Calculated properties

DFT-r2SCAN predicts that Li$_{2}$HfF$_{6}$ (lithium hexafluorohafnate) (P$\bar{3}$1m) has a wavenumber ν̃ of the most intense IR line of 320 1/cm, an integrated intensity of the strongest infrared absorption band of 1022 km/mol, a total infrared absorption intensity of 2960 km/mol and a highest polar LO phonon frequency of 607 1/cm.
r2SCAN+SOC predicts that conduction-band electrons in AgMg$_{2}$AlSe$_{4}$ (I$\bar{4}$2m) has a (S²σ/τ)_max at T = 300 K of 1.8 ×10¹⁰ W/(m K² s), a (S²σ/τ)_max at T = 600 K of 4.9 ×10¹⁰ W/(m K² s) and a (S²σ/τ)_max at T = 900 K of 8.8 ×10¹⁰ W/(m K² s).
r2SCAN+rVV10 and r2SCAN gives Cd$_{5}$Te$_{4}$Se (P3m1) a max. thickness-shear k² of 1.2 %, a highest e$_{31}$,f under substrate clamping of 0.18 C/m² and a maximum thin-film energy harvesting figure of merit of 0.35 GPa.
DFT-r2SCAN predicts that Pd$_{2}$P$_{2}$O$_{7}$ (palladium pyrophosphate) (C2/c) has a Pd root mean square displacement (1D RMSD) at 298 K of 0.076 Å, a P root mean square displacement (1D RMSD) at 298 K of 0.075 Å and an O root mean square displacement (1D RMSD) at 298 K of 0.100 Å.